Calculated properties

Crystal; Symmetry; Case; Method; Result
Li6MgNa9; Pm-3m; far pair; DFT (LDA); electronic density of states near the Fermi level (within about 0.4 eV) 0.504 states/eV per atom
Ge7Si5Sn2; P1; -; hybrid DFT (HSE06); "theoretical maximum gap around the Fermi energy 0.873 eV; theoretical energy gap between occupied and unoccupied states 0.873 eV"
ScHf5N5; P-1; -; vdW-DF-cx; electronic density of states near the Fermi level (within about 0.4 eV) 0.322 states/eV per atom
orthorhombic BeSiN2; Pna21; Na substituting for Si, 1 in 8; r2SCAN+D3(BJ); ΔE_sub 9.43 eV
burnt lime (CaO); -; In-for-Ca substitution, 1 in 27; TASK; "net magnetic moment of the simulation cell (spin only) 1 μB; largest local spin magnetic moment μ_spin 0.296 μB"
NSZr4; I41md; (100) surface plane, 7.9 Å film; DFT (r2SCAN); electronic density of states near the Fermi level (within about 0.2 eV) 0.847 states/eV per atom
AlAsIn5N5; P1; -; hybrid DFT (HSE06); electronic density of states near the Fermi level (within about 0.4 eV) 0.051 states/eV per atom
Ba3CaSeTe3; Amm2; -; hybrid DFT (HSE06); theoretical electronic band gap 2.31 eV